Y6MgPd2 in Immm was studied in r²SCAN, where its shortest Y–Pd distance equals 2.76 angstrom and its shortest Y–Mg distance equals 3.14 angstrom.
PdC10N2H10Cl4 in C2/m, no. 12 was studied in r2SCAN+rVV10, where its shortest N–H distance equals 1.03 angstrom, its shortest H–C distance equals 1.08 angstrom, its nearest-neighbour spacing d(C–C) equals 1.38 angstrom and its shortest Pd–Cl distance equals 2.31 angstrom.